Computed values

[DFT-HSE06] CuSmBaS3 in Cmcm, No. 63: high-frequency relative permittivity = 5.69, real part of the refractive index = 2.39, Δn = 0.156, sub-bandgap reflectance = 0.167, electronic dipole polarizability = 20.9 Å³ per formula unit
[DFT-r2SCAN] PaRb2F7 in C2/c, No. 15: high-frequency relative permittivity = 2.39, lattice contribution to the permittivity ε_latt = 8.45, real part of the refractive index = 1.55, Δn = 0.020, sub-bandgap reflectance = 0.046, electronic dipole polarizability = 12.5 Å³ per formula unit